compound  case  functional  remark  result
breaking of the Si-N bond by OH⁻(aq) in SiN_x modeled as the cluster SiF$_{3}$-N(SiH$_{3}$)$_{2}$  associative path, 1 extra explicit water, 1 M etchant  ωB97M-V/SMD//B3LYP-D4  this method missed its lab check; with so few waters the barrier may be far off; ωB97M-V's Si-N barriers are far below those from measured etch rates  gas-phase electronic contribution to ΔG‡ at 25 °C 119.2 kJ mol⁻¹; continuum solvation contribution to ΔG‡ at 25 °C -18.0 kJ mol⁻¹; ZPE correction to the activation free energy at 25 °C -9.2 kJ mol⁻¹; ΔH‡_thermal (25 °C, excl. ZPE) -3.7 kJ mol⁻¹; −TΔS‡ at 25 °C 8.0 kJ mol⁻¹
acetic-acid-assisted wet-etch step in which water cleaves the Si-O bond of SiF$_{3}$-OSi(OH)$_{3}$, a cluster representing SiO$_{2}$  plus 3 explicit H2O, etchant conc. 1 M, proceeding associatively  ωB97M-V/SMD//B3LYP-D4  this method missed its lab check; a lower path may exist  gas-phase electronic contribution to ΔG‡ at 25 °C 9.4 kJ mol⁻¹; continuum solvation contribution to ΔG‡ at 25 °C -46.9 kJ mol⁻¹; ZPE correction to the activation free energy at 25 °C 10.5 kJ mol⁻¹; ΔH‡_thermal (25 °C, excl. ZPE) -4.7 kJ mol⁻¹; −TΔS‡ at 25 °C 65.6 kJ mol⁻¹
the aqueous cleavage of the Ge-O bond of Ge(OH)3-OSiH3 (a cluster model of SiGe's oxide) by OH⁻  1 further explicit water, etchant at 1 mol/L, associative path  ωB97M-V/SMD//B3LYP-D4  this method missed its lab check; with so few waters the barrier may be far off  gas-phase electronic contribution to ΔG‡ at 25 °C 7.5 kJ mol⁻¹; continuum solvation contribution to ΔG‡ at 25 °C 25.1 kJ mol⁻¹; ZPE correction to the activation free energy at 25 °C -1.5 kJ mol⁻¹; ΔH‡_thermal (25 °C, excl. ZPE) -3.0 kJ mol⁻¹; −TΔS‡ at 25 °C 4.7 kJ mol⁻¹
the aqueous oxidation of the Si-H bond of Si(GeH3)3-H (a cluster model of SiGe) by H2O2 with HF  3 further explicit waters, etchant at 1 mol/L, its parts already together, one-step oxidation  ωB97M-V/SMD//B3LYP-D4  this method missed its lab check  gas-phase electronic contribution to ΔG‡ at 25 °C 109.0 kJ mol⁻¹; continuum solvation contribution to ΔG‡ at 25 °C -11.0 kJ mol⁻¹; ZPE correction to the activation free energy at 25 °C -4.9 kJ mol⁻¹; ΔH‡_thermal (25 °C, excl. ZPE) 2.1 kJ mol⁻¹; −TΔS‡ at 25 °C 50.0 kJ mol⁻¹
Si-Si cleavage reaction between F⁻(aq) and the Si(SiH$_{3}$)F$_{2}$-SiH$_{3}$ cluster model of silicon  no additional explicit H2O molecules, 1 mol/L etchant, associative route  ωB97M-V/SMD//B3LYP-D4  this method missed its lab check; rough, as its top isn't a saddle; with so few waters the barrier may be far off  gas-phase electronic contribution to ΔG‡ at 25 °C 94.8 kJ mol⁻¹; continuum solvation contribution to ΔG‡ at 25 °C -18.1 kJ mol⁻¹; ZPE correction to the activation free energy at 25 °C -6.9 kJ mol⁻¹; ΔH‡_thermal (25 °C, excl. ZPE) 1.0 kJ mol⁻¹; −TΔS‡ at 25 °C -4.8 kJ mol⁻¹
aqueous-phase rupture of the Ge–O linkage in Ge(OH)$_{3}$-OSiH$_{3}$, a cluster mimicking the oxide on SiGe, by the HF$_{2}$⁻ anion  plus 2 explicit H2O, etchant conc. 1 M, proceeding associatively  ωB97M-V/SMD//B3LYP-D4  this method missed its lab check  gas-phase electronic contribution to ΔG‡ at 25 °C -82.8 kJ mol⁻¹; continuum solvation contribution to ΔG‡ at 25 °C 50.9 kJ mol⁻¹; ZPE correction to the activation free energy at 25 °C 12.6 kJ mol⁻¹; ΔH‡_thermal (25 °C, excl. ZPE) -0.9 kJ mol⁻¹; −TΔS‡ at 25 °C 55.2 kJ mol⁻¹
Si cluster model Si(SiH$_{3}$)$_{3}$-H undergoing Si-H oxidation by H$_{2}$O$_{2}$ in water  2 additional explicit water molecules, 1 M etchant, stepwise oxidation  ωB97M-V/SMD//B3LYP-D4  this method missed its lab check  gas-phase electronic contribution to ΔG‡ at 25 °C 137.8 kJ mol⁻¹; continuum solvation contribution to ΔG‡ at 25 °C -32.1 kJ mol⁻¹; ZPE correction to the activation free energy at 25 °C -7.6 kJ mol⁻¹; ΔH‡_thermal (25 °C, excl. ZPE) 4.2 kJ mol⁻¹; −TΔS‡ at 25 °C 39.9 kJ mol⁻¹
aqueous cleavage of the Ga-O bond of Ga(OH)2(H2O)-OZn(OH)(H2O)2 (a cluster model of an oxide of In, Ga, Zn or Sn, such as IGZO or ITO) by water  hydrolysis pathway, in pure water, 3 extra water molecules treated explicitly  ωB97M-V/SMD//B3LYP-D4  this method missed its lab check; the metal has fewer neighbors than in many solids, so may react far more easily than its film; the metal may hold too few waters; ωB97M-V's barriers on metals are below measured ones; forms with a further bridge, which can be much lower, were left out  gas-phase electronic contribution to ΔG‡ at 25 °C 152.8 kJ mol⁻¹; continuum solvation contribution to ΔG‡ at 25 °C -103.8 kJ mol⁻¹; ZPE correction to the activation free energy at 25 °C -12.8 kJ mol⁻¹; ΔH‡_thermal (25 °C, excl. ZPE) 6.0 kJ mol⁻¹; −TΔS‡ at 25 °C -12.8 kJ mol⁻¹
cleavage of the Ga–O bond by HF in water for the GaF$_{2}$(H$_{2}$O)-OGa(OH)$_{2}$(H$_{2}$O) cluster model of Ga$_{2}$O$_{3}$  explicit solvation by 3 further H2O, 1 mol dm⁻³ etchant, mechanism in which the metal first coordinates the new ligand  ωB97M-V/SMD//B3LYP-D4  this method missed its lab check; the metal has fewer neighbors than in many solids, so may react far more easily than its film; the metal may hold too few waters; ωB97M-V's barriers on metals are below measured ones; forms with a further bridge, which can be much lower, were left out  gas-phase electronic contribution to ΔG‡ at 25 °C 31.8 kJ mol⁻¹; continuum solvation contribution to ΔG‡ at 25 °C 19.2 kJ mol⁻¹; ZPE correction to the activation free energy at 25 °C -5.2 kJ mol⁻¹; −TΔS‡ at 25 °C 0.5 kJ mol⁻¹
the aqueous cleavage of the Sn-O bond of Sn(CH3)(OH)2-OSn(OH)2CH3 (a cluster model of a tin-oxo resist) by HCl  3 further explicit waters, etchant at 1 mol/L, its parts already together, a path on which the metal first binds the new group  ωB97M-V/SMD//B3LYP-D4  this method missed its lab check; the vibrations don't confirm a saddle; the metal has fewer neighbors than in many solids, so may react far more easily than its film; the metal may hold too few waters; ωB97M-V's barriers on metals are below measured ones; forms with a further bridge, which can be much lower, were left out  gas-phase electronic contribution to ΔG‡ at 25 °C 0.9 kJ mol⁻¹; continuum solvation contribution to ΔG‡ at 25 °C 23.9 kJ mol⁻¹; ΔH‡_thermal (25 °C, excl. ZPE) 0.3 kJ mol⁻¹; −TΔS‡ at 25 °C -0.3 kJ mol⁻¹
cleavage of the In–N bond by HCl in water for the In(OH)$_{2}$(H$_{2}$O)-NHIn(OH)$_{2}$(H$_{2}$O) cluster model of InN  with 3 extra waters treated explicitly, 1 mol L⁻¹ preassembled etchant, metal first coordinates the incoming group  ωB97M-V/SMD//B3LYP-D4  this method missed its lab check; the metal has fewer neighbors than in many solids, so may react far more easily than its film; the metal may hold too few waters; ωB97M-V's barriers on metals are below measured ones; forms with a further bridge, which can be much lower, were left out  gas-phase electronic contribution to ΔG‡ at 25 °C 79.2 kJ mol⁻¹; continuum solvation contribution to ΔG‡ at 25 °C -22.2 kJ mol⁻¹; ZPE correction to the activation free energy at 25 °C -1.4 kJ mol⁻¹; ΔH‡_thermal (25 °C, excl. ZPE) -3.6 kJ mol⁻¹; −TΔS‡ at 25 °C 8.6 kJ mol⁻¹
F⁻-induced Si–O bond scission in the SiO$_{2}$ model cluster Si(OH)$_{2}$F-OSiH$_{3}$ in water  plus 6 explicit H2O, etchant conc. 1 M, proceeding associatively  ωB97M-V/SMD//B3LYP-D4  this method missed its lab check  gas-phase electronic contribution to ΔG‡ at 25 °C 33.2 kJ mol⁻¹; continuum solvation contribution to ΔG‡ at 25 °C 27.4 kJ mol⁻¹; ZPE correction to the activation free energy at 25 °C -2.3 kJ mol⁻¹; ΔH‡_thermal (25 °C, excl. ZPE) -4.6 kJ mol⁻¹; −TΔS‡ at 25 °C 9.1 kJ mol⁻¹
wet-chemical Si-Ge bond oxidation in SiGe (SiH(GeH$_{3}$)$_{2}$-GeH$_{3}$ cluster) by aqueous H$_{2}$O$_{2}$ containing HCl  3 more explicit waters, c(etchant) = 1 mol/L, etchant preassembled, oxidation in one step  ωB97M-V/SMD//B3LYP-D4  this method missed its lab check; ωB97M-V's barriers for Ge and SiGe are far above those from measured etch rates  gas-phase electronic contribution to ΔG‡ at 25 °C 134.9 kJ mol⁻¹; continuum solvation contribution to ΔG‡ at 25 °C -45.5 kJ mol⁻¹; ZPE correction to the activation free energy at 25 °C -2.2 kJ mol⁻¹; ΔH‡_thermal (25 °C, excl. ZPE) 0.7 kJ mol⁻¹; −TΔS‡ at 25 °C 53.3 kJ mol⁻¹
wet chemical oxidation of the Si-Si bond in silicon (cluster model Si(SiH$_{3}$)(OH)$_{2}$-SiH$_{3}$) by aqueous HO$_{2}$⁻  1 further explicit water, etchant at 1 mol/L, multistep oxidation  ωB97M-V/SMD//B3LYP-D4  this method missed its lab check; rough, as its top isn't a saddle; with so few waters the barrier may be far off  gas-phase electronic contribution to ΔG‡ at 25 °C -0.8 kJ mol⁻¹; continuum solvation contribution to ΔG‡ at 25 °C 21.3 kJ mol⁻¹; ZPE correction to the activation free energy at 25 °C -2.1 kJ mol⁻¹; ΔH‡_thermal (25 °C, excl. ZPE) -2.2 kJ mol⁻¹; −TΔS‡ at 25 °C 6.4 kJ mol⁻¹
splitting of the Si–H bond of the silicon-mimicking cluster Si(SiH$_{3}$)F$_{2}$-H by a water molecule with NH$_{3}$ assisting in aqueous media  plus 3 explicit H2O, etchant conc. 1 M, proceeding associatively  ωB97M-V/SMD//B3LYP-D4  this method missed its lab check  gas-phase electronic contribution to ΔG‡ at 25 °C 41.9 kJ mol⁻¹; continuum solvation contribution to ΔG‡ at 25 °C 39.7 kJ mol⁻¹; ZPE correction to the activation free energy at 25 °C -18.6 kJ mol⁻¹; ΔH‡_thermal (25 °C, excl. ZPE) -0.6 kJ mol⁻¹; −TΔS‡ at 25 °C 0.0 kJ mol⁻¹
acid-promoted Si-C bond cleavage of SiF$_{3}$-CH$_{2}$OH by H$_{3}$O⁺ in aqueous solution, a cluster model for as-deposited and plasma-treated low-k dielectrics  plus 3 explicit H2O, etchant conc. 1 M, proceeding associatively  ωB97M-V/SMD//B3LYP-D4  this method missed its lab check; probably too high, as the hydronium must stay beside the bond  gas-phase electronic contribution to ΔG‡ at 25 °C 165.6 kJ mol⁻¹; continuum solvation contribution to ΔG‡ at 25 °C -65.3 kJ mol⁻¹; ZPE correction to the activation free energy at 25 °C 6.1 kJ mol⁻¹; ΔH‡_thermal (25 °C, excl. ZPE) -7.8 kJ mol⁻¹; −TΔS‡ at 25 °C 70.2 kJ mol⁻¹
the aqueous cleavage of the Si-O bond of SiH2(GeH3)-OH (a cluster model of SiGe) by water  3 further explicit waters, in pure water, associative path  ωB97M-V/SMD//B3LYP-D4  this method missed its lab check  gas-phase electronic contribution to ΔG‡ at 25 °C 52.5 kJ mol⁻¹; continuum solvation contribution to ΔG‡ at 25 °C -12.9 kJ mol⁻¹; ZPE correction to the activation free energy at 25 °C 9.7 kJ mol⁻¹; ΔH‡_thermal (25 °C, excl. ZPE) -3.0 kJ mol⁻¹; −TΔS‡ at 25 °C 47.3 kJ mol⁻¹
cleavage of the In–P bond by HF in water for the In(OH)$_{2}$(H$_{2}$O)-PH$_{2}$ cluster model of InP  no further explicit waters, etchant at 1 mol/L, a path on which the metal first binds the new group  ωB97M-V/SMD//B3LYP-D4  this method missed its lab check; the metal has fewer neighbors than in many solids, so may react far more easily than its film; the metal may hold too few waters; ωB97M-V's barriers on metals are below measured ones  gas-phase electronic contribution to ΔG‡ at 25 °C 106.7 kJ mol⁻¹; continuum solvation contribution to ΔG‡ at 25 °C 7.2 kJ mol⁻¹; ZPE correction to the activation free energy at 25 °C -10.1 kJ mol⁻¹; ΔH‡_thermal (25 °C, excl. ZPE) -6.3 kJ mol⁻¹; −TΔS‡ at 25 °C 12.8 kJ mol⁻¹
cleavage by HF in water of the Si-O bond linking Si(OH)$_{3}$ and OSi(CH$_{3}$)$_{3}$ in a cluster model of a silylated oxide or low-k film  plus 3 explicit H2O, etchant conc. 1 M, proceeding associatively  ωB97M-V/SMD//B3LYP-D4  this method missed its lab check  gas-phase electronic contribution to ΔG‡ at 25 °C 24.6 kJ mol⁻¹; continuum solvation contribution to ΔG‡ at 25 °C -27.2 kJ mol⁻¹; ZPE correction to the activation free energy at 25 °C 7.4 kJ mol⁻¹; ΔH‡_thermal (25 °C, excl. ZPE) -4.0 kJ mol⁻¹; −TΔS‡ at 25 °C 61.9 kJ mol⁻¹
aqueous cleavage of the Si-C bond of SiF3-CH2SiH3 (a cluster model of SiC or SiCO) by F⁻ with NH4⁺  3 more waters included explicitly, 1 mol dm⁻³ etchant with its components already associated, proceeds associatively  ωB97M-V/SMD//B3LYP-D4  this method missed its lab check  gas-phase electronic contribution to ΔG‡ at 25 °C 193.2 kJ mol⁻¹; continuum solvation contribution to ΔG‡ at 25 °C -71.1 kJ mol⁻¹; ZPE correction to the activation free energy at 25 °C -7.6 kJ mol⁻¹; ΔH‡_thermal (25 °C, excl. ZPE) -4.7 kJ mol⁻¹; −TΔS‡ at 25 °C 11.6 kJ mol⁻¹
the aqueous cleavage of the Si-Si bond of SiH3-SiH3 (a cluster model of silicon) by OH⁻  6 further explicit waters, etchant at 1 mol/L, associative path  ωB97M-V/SMD//B3LYP-D4  this method missed its lab check  gas-phase electronic contribution to ΔG‡ at 25 °C -7.8 kJ mol⁻¹; continuum solvation contribution to ΔG‡ at 25 °C 5.4 kJ mol⁻¹; ZPE correction to the activation free energy at 25 °C 6.1 kJ mol⁻¹; ΔH‡_thermal (25 °C, excl. ZPE) 1.7 kJ mol⁻¹; −TΔS‡ at 25 °C 42.7 kJ mol⁻¹
the aqueous cleavage of the Sn-O bond of Sn(CH3)2(OH)-OSn(OH)2CH3 (a cluster model of a tin-oxo resist) by F⁻  3 further explicit waters, etchant at 1 mol/L, a path on which the metal first binds the new group  ωB97M-V/SMD//B3LYP-D4  this method missed its lab check; rough, as its top isn't a saddle; the metal has fewer neighbors than in many solids, so may react far more easily than its film; the metal may hold too few waters; ωB97M-V's barriers on metals are below measured ones; forms with a further bridge, which can be much lower, were left out  gas-phase electronic contribution to ΔG‡ at 25 °C 34.0 kJ mol⁻¹; continuum solvation contribution to ΔG‡ at 25 °C 4.4 kJ mol⁻¹; ZPE correction to the activation free energy at 25 °C -8.4 kJ mol⁻¹; ΔH‡_thermal (25 °C, excl. ZPE) 2.3 kJ mol⁻¹; −TΔS‡ at 25 °C -6.0 kJ mol⁻¹
aqueous-phase oxidation of Si(OH)$_{3}$-Ge(SiH$_{3}$)$_{3}$ (a cluster representing SiGe) at the Si-Ge bond by the HO$_{2}$⁻ ion  3 additional explicit water molecules, 1 M etchant, stepwise oxidation  ωB97M-V/SMD//B3LYP-D4  this method missed its lab check; another path, with a much lower barrier, may be taken instead; ωB97M-V's barriers for Ge and SiGe are far above those from measured etch rates  gas-phase electronic contribution to ΔG‡ at 25 °C 68.8 kJ mol⁻¹; continuum solvation contribution to ΔG‡ at 25 °C -24.3 kJ mol⁻¹; ZPE correction to the activation free energy at 25 °C -1.7 kJ mol⁻¹; ΔH‡_thermal (25 °C, excl. ZPE) -1.4 kJ mol⁻¹; −TΔS‡ at 25 °C 5.6 kJ mol⁻¹
the aqueous cleavage of the Si-F bond of Si(OH)3-F by water  2 further explicit waters, in pure water, associative path  ωB97M-V/SMD//B3LYP-D4  this method missed its lab check  gas-phase electronic contribution to ΔG‡ at 25 °C 13.0 kJ mol⁻¹; continuum solvation contribution to ΔG‡ at 25 °C 3.5 kJ mol⁻¹; ZPE correction to the activation free energy at 25 °C 12.0 kJ mol⁻¹; ΔH‡_thermal (25 °C, excl. ZPE) -8.1 kJ mol⁻¹; −TΔS‡ at 25 °C 57.6 kJ mol⁻¹